Calculated properties

Task: estimate the r²SCAN result for interstitial H in Fe2GeSi (P4/mmm).
Answer: binding energy of one added H atom -1.68 eV, volume that one added H atom takes up 6.1 Å³ and change of the cell's net moment with one H atom added 0.85 μB

Q: What does r²SCAN give for interstitial H in pyrite-type PtBi2 (Pa-3)?
A: The binding energy of one added H atom is -0.50 eV, the volume that one added H atom takes up is 5.8 Å³ and the change of the cell's net moment with one H atom added is 0.00 μB.

Q: What does r²SCAN give for H at an interstitial site in W5N6 (#193)?
A: The binding energy of one added H atom is -1.51 eV, the volume that one added H atom takes up is 2.2 Å³ and the change of the cell's net moment with one H atom added is 0.00 μB.

Q: What does r²SCAN give for interstitial H in V3Ga2C (P4132)?
A: The binding energy of one added H atom is -0.69 eV, the volume that one added H atom takes up is 2.8 Å³ and the change of the cell's net moment with one H atom added is 0.00 μB.

Q: What does r²SCAN give for H at an interstitial site in Zr4AlC3 (#194)?
A: The binding energy of one added H atom is 0.48 eV, the volume that one added H atom takes up is -1.2 Å³ and the change of the cell's net moment with one H atom added is 0.00 μB.

Task: estimate the r²SCAN result for H at an interstitial site in YMg16Al12 (#217).
Answer: binding energy of one added H atom -0.32 eV, volume that one added H atom takes up 3.3 Å³ and change of the cell's net moment with one H atom added 0.00 μB

Q: What does r²SCAN give for H at an interstitial site in Nb4CoSi (#124)?
A: The binding energy of one added H atom is 0.45 eV, the volume that one added H atom takes up is 3.0 Å³ and the change of the cell's net moment with one H atom added is 0.00 μB.

Task: estimate the r²SCAN result for interstitial H in ScMg11Cd (C2/m).
Answer: binding energy of one added H atom 0.18 eV, volume that one added H atom takes up 1.0 Å³ and change of the cell's net moment with one H atom added 0.00 μB

Q: What does r²SCAN give for H at an interstitial site in Gd3Y5O12 (#1)?
A: The binding energy of one added H atom is -2.00 eV, the volume that one added H atom takes up is 4.9 Å³ and the change of the cell's net moment with one H atom added is -1 μB.

Task: estimate the r²SCAN result for H at an interstitial site in CaAl2P2 (#194) (remark: may include the filling of a band).
Answer: binding energy of one added H atom -0.84 eV

Task: estimate the r²SCAN result for H at an interstitial site in L12 Pd3Sn (#221).
Answer: binding energy of one added H atom 0.17 eV, volume that one added H atom takes up 2.5 Å³ and change of the cell's net moment with one H atom added 0.00 μB

Task: estimate the r²SCAN result for interstitial H in MgB9N (R-3m).
Answer: binding energy of one added H atom -2.37 eV, volume that one added H atom takes up 2.7 Å³ and change of the cell's net moment with one H atom added 1 μB

Task: estimate the r²SCAN result for H at an interstitial site in PtIn (#12).
Answer: binding energy of one added H atom -0.50 eV, volume that one added H atom takes up 2.7 Å³ and change of the cell's net moment with one H atom added 0.00 μB

Q: What does r²SCAN give for H at an interstitial site in Mg3Rh4As (#229)?
A: The binding energy of one added H atom is -0.14 eV, the volume that one added H atom takes up is 5.6 Å³ and the change of the cell's net moment with one H atom added is 0.00 μB.

Task: estimate the r²SCAN result for H at an interstitial site in Ba4Nb14O23 (#65).
Answer: binding energy of one added H atom 0.49 eV, volume that one added H atom takes up 2.1 Å³ and change of the cell's net moment with one H atom added 1.02 μB

Q: What does r²SCAN give for H at an interstitial site in SrIrP (#198)?
A: The binding energy of one added H atom is 0.01 eV, the volume that one added H atom takes up is 2.7 Å³ and the change of the cell's net moment with one H atom added is 0.00 μB.